Formula, System, Functional, Remark, Result
gaseous Ta(NH2)5, name: pentaamidotantalum, ωB97M-V//ωB97X-D3(BJ), -, cation energy change on optimisation from the neutral molecule's geometry -0.84 eV
gaseous SiH2ClI, name: chloroiodosilane, ωB97M-V//ωB97X-D3(BJ), -, cation energy change on optimisation from the neutral molecule's geometry -0.28 eV
gaseous CCl4, name: carbon tetrachloride, ωB97M-V//ωB97X-D3(BJ), -, energy change on geometry relaxation after vertical ionization of the neutral (cation breaks into loosely associated fragments) -0.69 eV
gaseous Mo(CO)4(PMe3), name: tetracarbonyl(trimethylphosphine)molybdenum, ωB97M-V//ωB97X-D3(BJ), -, cation energy change on optimisation from the neutral molecule's geometry -0.33 eV; anion relaxation energy (E_relaxed − E_neutral geometry) -0.13 eV
gaseous Sc(SiMe3)Cl2, name: dichloro(trimethylsilyl)scandium, ωB97M-V//ωB97X-D3(BJ), -, "energy of the optimised, rearranged cation relative to the vertically ionised molecule -0.96 eV; anion relaxation energy (E_relaxed − E_neutral geometry) -0.33 eV"
gaseous CoCp, name: (cyclopentadienyl)cobalt, ωB97M-V//ωB97X-D3(BJ), -, cation energy change on optimisation from the neutral molecule's geometry -0.03 eV
gaseous toluene, -, ωB97M-V//ωB97X-D3(BJ), -, cation energy change on optimisation from the neutral molecule's geometry -0.16 eV
gaseous PtCl, name: platinum monochloride, ωB97M-V//ωB97X-D3(BJ), -, cation energy change on optimisation from the neutral molecule's geometry -0.07 eV; anion relaxation energy (E_relaxed − E_neutral geometry) 0.00 eV
gaseous [AlMe2(OiPr)]2, name: isopropoxodimethylaluminium dimer, ωB97M-V//ωB97X-D3(BJ), -, cation energy change on optimisation from the neutral molecule's geometry -0.78 eV
gaseous Ru(acac)3, name: tris(acetylacetonato)ruthenium, ωB97M-V//ωB97X-D3(BJ), -, cation energy change on optimisation from the neutral molecule's geometry -0.25 eV; anion relaxation energy (E_relaxed − E_neutral geometry) -0.27 eV
gaseous SeOCl2, name: dichlorooxoselenium, ωB97M-V//ωB97X-D3(BJ), -, cation energy change on optimisation from the neutral molecule's geometry -0.25 eV; anion relaxation energy (E_relaxed − E_neutral geometry) -1.93 eV
gaseous NHMe, name: methylaminyl radical, ωB97M-V//ωB97X-D3(BJ), spin-contaminated, "energy of the optimised, rearranged cation relative to the vertically ionised molecule -4.62 eV"
gaseous Ge(OH)(dmap), name: (1-dimethylamino-2-propoxo)(hydroxo)germanium, ωB97M-V//ωB97X-D3(BJ), -, cation energy change on optimisation from the neutral molecule's geometry -0.69 eV
gaseous Ir(chd), "name: (1,3-cyclohexadiene)iridium", ωB97M-V//ωB97X-D3(BJ), -, cation energy change on optimisation from the neutral molecule's geometry -0.20 eV; anion relaxation energy (E_relaxed − E_neutral geometry) -0.18 eV
gaseous SiMe3(CF3), name: trimethyl(trifluoromethyl)silane, ωB97M-V//ωB97X-D3(BJ), -, cation energy change on optimisation from the neutral molecule's geometry -1.34 eV
gaseous TaCl5(AsH3), name: (arsine)pentachlorotantalum, ωB97M-V//ωB97X-D3(BJ), DFT may falsely share the charge between the ion's pieces, energy change on geometry relaxation after vertical ionization of the neutral (cation breaks into loosely associated fragments) -1.13 eV
"gaseous 1,3-C4F6", "name: hexafluoro-1,3-butadiene", ωB97M-V//ωB97X-D3(BJ), -, cation energy change on optimisation from the neutral molecule's geometry -0.97 eV
gaseous Ag(dmae), name: (2-dimethylaminoethoxo)silver, ωB97M-V//ωB97X-D3(BJ), -, cation energy change on optimisation from the neutral molecule's geometry -0.28 eV; change in anion energy upon optimization from the neutral structure (anion rearranges) -0.27 eV
gaseous Sn(NHMe)4, name: tetrakis(methylamido)tin, ωB97M-V//ωB97X-D3(BJ), -, cation energy change on optimisation from the neutral molecule's geometry -0.69 eV
gaseous RhOCl, name: chlorooxorhodium, ωB97M-V//ωB97X-D3(BJ), a ground state's spin is unsure; spin-contaminated, cation energy change on optimisation from the neutral molecule's geometry -0.10 eV
gaseous WH2Cl3, name: trichlorodihydridotungsten, ωB97M-V//ωB97X-D3(BJ), a structure keeps a stray imaginary mode, cation energy change on optimisation from the neutral molecule's geometry -0.25 eV; anion relaxation energy (E_relaxed − E_neutral geometry) -0.74 eV
gaseous Ru(C6H6)2, name: bis(benzene)ruthenium, ωB97M-V//ωB97X-D3(BJ), -, cation energy change on optimisation from the neutral molecule's geometry -1.08 eV
gaseous Si(OH)3(OEt), name: ethoxytrihydroxysilane, ωB97M-V//ωB97X-D3(BJ), -, cation energy change on optimisation from the neutral molecule's geometry -0.87 eV
gaseous Ru(NMe2)3, name: tris(dimethylamido)ruthenium, ωB97M-V//ωB97X-D3(BJ), spin-contaminated, cation energy change on optimisation from the neutral molecule's geometry -0.74 eV
gaseous Rh(PMe3), name: (trimethylphosphine)rhodium, ωB97M-V//ωB97X-D3(BJ), -, cation energy change on optimisation from the neutral molecule's geometry -0.20 eV
gaseous Se(SMe)2, name: bis(methanethiolato)selenium, ωB97M-V//ωB97X-D3(BJ), -, cation energy change on optimisation from the neutral molecule's geometry -0.56 eV
gaseous Ni(O2CH)2, name: bis(formato)nickel, ωB97M-V//ωB97X-D3(BJ), a ground state's spin is unsure, cation energy change on optimisation from the neutral molecule's geometry -1.00 eV; anion relaxation energy (E_relaxed − E_neutral geometry) -0.76 eV
gaseous SeCl, name: selenium monochloride, ωB97M-V//ωB97X-D3(BJ), -, cation energy change on optimisation from the neutral molecule's geometry -0.10 eV; anion relaxation energy (E_relaxed − E_neutral geometry) -0.13 eV
gaseous PF3, name: phosphorus trifluoride, ωB97M-V//ωB97X-D3(BJ), -, cation energy change on optimisation from the neutral molecule's geometry -0.81 eV
gaseous Cu(OMe), name: methoxocopper, ωB97M-V//ωB97X-D3(BJ), -, cation energy change on optimisation from the neutral molecule's geometry -0.13 eV; anion relaxation energy (E_relaxed − E_neutral geometry) -0.04 eV
gaseous CdCl2, name: cadmium dichloride, ωB97M-V//ωB97X-D3(BJ), -, cation energy change on optimisation from the neutral molecule's geometry -0.12 eV; anion relaxation energy (E_relaxed − E_neutral geometry) -0.99 eV
gaseous Hf(NMe2)2(OMe), name: bis(dimethylamido)(methoxo)hafnium, ωB97M-V//ωB97X-D3(BJ), -, cation energy change on optimisation from the neutral molecule's geometry -0.27 eV; anion relaxation energy (E_relaxed − E_neutral geometry) -0.05 eV